Task: estimate the r²SCAN result for the (010) surface of Sr2ZrO4 (Pbam) (ending in SrO over O).
Answer: empty surface states below conduction bottom 0.63 eV and tensile surface stress averaged over directions -0.2 N/m

Q: What does r²SCAN give for the dilute limit of Ir doping in NiAs-type PtBi (P6_3/mmc, hexagonal) (remark: it replaces Pt; with a chemical potential of -0.28 eV for the replaced atom)?
A: The heat of solution from its element is 0.53 eV.